DFT results

Compound & Symmetry & Case & Method & Result \\
\hline
HfTiZn₂ & P4mm & - & r2SCAN & average DOS within approximately ±0.2 eV of the Fermi level 0.745 states/eV per atom; ⟨vF⟩ 3.114 10⁵ m/s \\
HfMnAu₄ & C2/m & - & LDA & average DOS within approximately ±0.2 eV of the Fermi level 0.407 states/eV per atom; spin polarization near the Fermi level 26.26 %; maximum atom-resolved spin moment 3.842 μ_B \\
Ti₃VC₃N & Amm2 & - & WC & average DOS within approximately ±0.2 eV of the Fermi level 0.368 states/eV per atom \\
NbC & Cmcm & - & PBEsol & average DOS within approximately ±0.2 eV of the Fermi level 0.358 states/eV per atom; ⟨vF⟩ 5.521 10⁵ m/s \\
Ti₂MoGe₂ & C2/m & - & r2SCAN & average DOS within approximately ±0.2 eV of the Fermi level 0.620 states/eV per atom; Drude plasma energy ħω_p averaged over directions 4.113 eV; direction-averaged resistivity scaling figure of merit (ρ0λ) 14.16 10⁻¹⁶ Ω m² \\
NiSi₂ & Fm3̄m & (110) biaxial strain, ε = +1.5% & optPBE-vdW & average DOS within approximately ±0.2 eV of the Fermi level 0.315 states/eV per atom; ⟨vF⟩ 6.869 10⁵ m/s; energy relative to the unstrained structure 3.331 meV atom⁻¹; avg. in-plane stress (+ = tension) 2.822 GPa \\
Sr2Cd3O5 & Cmmm & - & BEEF-vdW & average DOS within approximately ±0.2 eV of the Fermi level 0.118 states/eV per atom \\
Zr₆AlSn & P4/mmm & - & BEEF-vdW & average DOS within approximately ±0.2 eV of the Fermi level 0.925 states/eV per atom \\
VWS₃Se & P3m1 & in the unit cell of TaWS₃Se & r2SCAN+D3(BJ) & average DOS within approximately ±0.2 eV of the Fermi level 0.168 states/eV per atom; spin polarization near the Fermi level -45.85 %; maximum atom-resolved spin moment 1.014 μ_B \\
Ag₄Sc & I4/m & - & r2SCAN & average DOS within approximately ±0.2 eV of the Fermi level 0.340 states/eV per atom; Drude plasma energy ħω_p averaged over directions 4.448 eV; intraband plasma frequency ωp (E ∥ ab) 4.420 eV; bare c-axis plasma frequency ωp,c 4.503 eV; direction-averaged resistivity scaling figure of merit (ρ0λ) 15.82 10⁻¹⁶ Ω m²; ρλ figure of merit for basal-plane transport 16.15 10⁻¹⁶ Ω m² \\
3R-NbS₂ & - & (0001) biaxial strain, ε = +1% & HSE06+D3(BJ) & average DOS within approximately ±0.2 eV of the Fermi level 0.733 states/eV per atom; ⟨vF⟩ 2.870 10⁵ m/s; energy relative to the unstrained structure 2.933 meV atom⁻¹; avg. in-plane stress (+ = tension) 2.705 GPa \\
γ''-NbNi₃ & I4/mmm & -1% [001] uniaxial strain & r2SCAN+rVV10 & average DOS within approximately ±0.2 eV of the Fermi level 0.395 states/eV per atom; ⟨vF⟩ 4.238 10⁵ m/s; energy relative to the unstrained structure 0.843 meV atom⁻¹; longitudinal stress in uniaxial tension (+) or compression (−) -2.174 GPa \\